- rutile SnO2 in P42/mnm, Os on Sn's site, in its lowest form at each charge: hybrid DFT (HSE06) (remark: the supercell may bias an open shell's anisotropy; not checked against measurements) (+1/0) charge transition level above the VBM at -1.5% hydrostatic volume change 2.185 eV, (+1/0) charge transition level above the VBM at +1.5% hydrostatic volume change 2.152 eV, CTL (+1/0) referenced to the valence band edge, -2% in-plane biaxial strain on (001) 2.153 eV, CTL (+1/0) referenced to the valence band edge, +2% in-plane biaxial strain on (001) 2.211 eV, defect level E(+1/0) − Ev, uniaxially stressed along [100] to -1% strain 2.167 eV, defect level E(+1/0) − Ev, uniaxially stressed along [100] to +1% strain 2.173 eV
- Si–O bond cleavage by H3PO4 in the low-k organosilicate cluster model Si(CH3)(OH)2-OSiH3 in aqueous solution, 1 further explicit water, etchant at 1 mol/L, associative path: ωB97M-V/SMD//B3LYP-D4 (remark: this method missed its lab check; the change with temperature is unreliable) activation free energy at 80 °C (largest rise from the reactants or any earlier minimum) 100.7 kJ mol⁻¹, per-bond log10 TST rate (rate in s⁻¹) for 1 M etchant at T = 80 °C -2.0, activation free energy at 160 °C (largest rise from the reactants or any earlier minimum) 115.5 kJ mol⁻¹, per-bond log10 TST rate (rate in s⁻¹) for 1 M etchant at T = 160 °C -1.0
- siloxane-terminated α-quartz SiO2(0001), band of the antisymmetric deformation of CH3 bonded to Si (6 modes per cell) at the reacting site after the step SiMe3(NMe2) → SiMe3* + NMe2*, 1.4 nm² cell: DFT (PBEsol) (remark: not checked against measurements; the product may have lower forms) IR intensity per cell with the field normal to the surface 9.5 km/mol
- amorphous InZnO_x (In/Zn = 1/2), O atom (bonded to 1 In and 3 Zn; 3.23 Å from the defect) at interstitial H (charge -1; as H on metal; nearest metals Zn at 1.6 Å, In at 2.2 Å, Zn at 2.4 Å, In at 3.1 Å and Zn at 3.1 Å): DFT (r2SCAN) (remark: such values missed their lab check; a learned potential made the glass; usually not the lowest form at this charge) C_Q (e²qQ/h) of ¹⁷O -0.76 MHz, electric-field-gradient (EFG) asymmetry η 0.30